First-principles data

Compound & Space group & Functional & Perceptual lightness L* & CIELAB a* & CIELAB b* (+ yellow, − blue) & Metric chroma C*$_{ab}$ \\
\hline
La5P4F & I4 & r2SCAN+rVV10 & 60 & -3 & -3 & 4 \\
Pd2RhSi & Fmmm & DFT (r2SCAN) & 82 & -1 & 1 & 2 \\
Hf3TaC4 & R-3m & DFT (r2SCAN) & 68 & -3 & 0.00 & 3 \\
YCu2Al & Fm-3m & DFT (r2SCAN) & 74 & 0.00 & 2 & 2 \\